Calculated properties

Formula	System	Functional	Remark	PDOS of cation plane 13 at the Fermi level [per eV per cation]	PDOS of cation plane 14 at the Fermi level [per eV per cation]	PDOS of cation plane 15 at the Fermi level [per eV per cation]	PDOS of cation plane 16 at the Fermi level [per eV per cation]
short-circuited Cu(001)/PbTiO₃(001)/Cu(001) capacitor with a tetragonal P4mm film	thickness 16 cation planes, terminations TiO₂ (bottom) and PbO (top), fcc Cu strained to fit the film, abrupt monodomain, upward polarization reached by spontaneous reversal of an initially downward one, plane 1 at the bottom interface	r²SCAN+rVV10	not checked against measurements; the electrode is strained by up to 8.7%	0.0018	0.0057	0.032	0.18